Calculated properties

Within r²SCAN+rVV10, atomic O adsorbed on α-cristobalite SiO2(101) with 4.9 Cl per nm² (coverage of 0.61 nm⁻²) (remark: at best metastable, as a reacted form is lower in r2SCAN+rVV10; a bond of the surface opens) is found to have a d_min(O_ads-Si_surf) of 1.65 Å and a shortest O–O adsorbate–surface bond of 1.50 Å.
Within ωB97M-V//ωB97X-D3(BJ), the gas-phase dissociation BCl3(PH3)⁺ (in loosely held pieces) → BCl2(PH3) + Cl⁺ (remark: not checked against measurements; DFT may falsely share the charge between the ion's pieces) is found to have a reaction energy for dissociation at 0 K of 8.07 eV.
the splitting of an adsorbed H2 molecule into 2 H adatoms on O-precovered Rh(111), O coverage 9.9 nm⁻² (simulation cell of 1.01 nm² in the surface plane) was studied in harmonic transition-state theory on rev-vdW-DF2 (remark: this method missed its lab check on clean surfaces' barriers; the layer rearranges into a higher form than its reference, and a lower one may exist; the search may have missed a lower arrangement of the layer; getting through the layer probably has a higher barrier), where its 200 °C forward rate constant, log10(k/s⁻¹) equals 6.4, its 300 °C forward rate constant, log10(k/s⁻¹) equals 7.0, its 400 °C forward rate constant, log10(k/s⁻¹) equals 7.5, its log10 k_b (s⁻¹ per site, unit coverages) at 300 °C equals 9.8 and its log₁₀ of the reaction probability per gas-surface collision at 300 °C, without blocking by the layer equals -4.8.
Within RPBE on r²SCAN geometries, gallium diffusion by exchange with a vacancy in cubic nickel monoaluminide (space group Pm-3m, No. 221) (Ni-site substitutional–vacancy pair, vacancy also on the Ni site) (remark: not checked against measurements) is found to have a solute–vacancy binding energy (positive = attractive) of 0.09 eV.
Within transition-state theory on rev-vdW-DF2//r²SCAN+rVV10 (no better than guessing on published processes), the initial uptake of pentakis(dimethylamido)tantalum after the inhibitor (dimethylamino)trimethylsilane (100 Pa; a full layer wherever it stays) on bare Cu(111) surface versus a methylated amorphous SiO2 surface used to model SiOCH, with 2.8 Si-CH3 and 1.4 OH per nm² (at 10 Pa precursor) (remark: this method missed its lab check on sticking probabilities; first steps on ideal surfaces, not a film's selectivity; one patch of a glass that a learned potential made; the slab may have a lower form; this approach missed its lab check on selectivity; uptake on Cu(111) may be too high) is found to have a log10 of the ratio of the uptake rate on Cu(111) to that on SiOCH at 150 °C of 8.2, a log10 of the ratio of the uptake rate on Cu(111) to that on SiOCH at 250 °C of 6.7 and a log10 of the ratio of the uptake rate on Cu(111) to that on SiOCH at 350 °C of 5.7.
Within rev-vdW-DF2, a single Ni-for-Ir substitution 4.4 Å under the mixed Al–Ir termination of IrAl(110) is found to have a height of the nickel atom over the uppermost atoms of the pristine surface of -4.43 Å, a Ni displacement from the ideal lattice site of 0.01 Å, a distance from the nickel atom to its nearest aluminum neighbor of 2.56 Å, a distance from the nickel atom to its nearest iridium neighbor of 2.96 Å, a Bader charge of the nickel atom of -0.82 e and a max. host atom displacement of 0.05 Å.
Within r2SCAN meta-GGA, a Zn atom (neighbours O at 1.95, 1.98 and 2.11 Å; nearest metal Zn at 2.73 Å; 2.84 Å from the defect) with the most spin in its sphere at an O vacancy holding one H (charge 0; as H on metal; the missing O was bonded to 1 Ga and 2 Zn; nearest metals Ga at 1.8 Å, Zn at 2.1 Å, Zn at 2.7 Å, Zn at 2.8 Å and Zn at 3.7 Å) in amorphous In-Ga-Zn-O (In:Ga:Zn = 1:1:2) (remark: not checked against measurements; a learned potential made the glass; it may ionize in a larger cell; the isotropic part lacks core polarization; this form is never the stable one in HSE06) is found to have a ⁶⁷Zn isotropic hf coupling of 424 MHz, a ⁶⁷Zn hyperfine principal value (smallest in magnitude) of 415 MHz, a principal ⁶⁷Zn hyperfine coupling constant of intermediate magnitude of 416 MHz and a principal ⁶⁷Zn HFCC (largest in magnitude) of 441 MHz.
An In atom (bonded to 5 O; 3.87 Å from the defect) at an O vacancy holding one H (charge -1; as H on metal; the missing O was bonded to 1 In, 1 Ga and 1 Zn; nearest metals Zn at 1.6 Å, Ga at 2.0 Å, In at 2.5 Å, Ga at 3.2 Å and Zn at 3.7 Å) in a-InGaZnO4 at a low density of 4.75 g/cm³ was studied in HSE06 on r²SCAN geometries (remark: such values missed their lab check, which had only other elements; a learned potential made the glass; metals trap two of the electrons, and in HSE06 such forms are almost never as stable as charge +1), where its ¹¹⁵In quadrupolar coupling constant C_Q equals -217 MHz.
Within r²SCAN+rVV10, N2O on NH2/H-terminated Si(100)-(2×1), one of each per dimer, with the NH2 groups all on one side of the dimer row (undissociated, 0.85 molecules/nm²) (remark: at best metastable, as a reacted form is lower in r2SCAN+rVV10) is found to have a net QTAIM charge of the adsorbate of -0.02 e and a change in vacuum level on adsorption of -0.05 eV.
Within ωB97M-V without VV10//ωB97X-D3(BJ), gaseous TiCp(NMe2)3 (name: (cyclopentadienyl)tris(dimethylamido)titanium) is found to have an electric dipole moment of 0.23 D.
Within rev-vdW-DF2, adsorbed CH3NC(CH3)NC on Al/Rh-terminated RhAl(110) is found to have a d_min(C–Rh), adsorbate C to surface Rh of 2.00 Å, a d_min(C–Al), adsorbate C to surface Al of 2.51 Å, a d_min(N–Al), adsorbate N to surface Al of 1.97 Å, a maximum C-N bond length within the adsorbate of 1.46 Å and a r(C–C) within the adsorbate of 1.50 Å.
the gas-phase reaction V(iBu)4 → V(iBu)3 + iBu was studied in PBE0-D3(BJ), where its DH_298 (bond dissociation enthalpy) equals 177.9 kJ/mol and its entropy of reaction, ΔS_rxn (T = 298 K, P = 1 bar) equals 195 J/(mol K).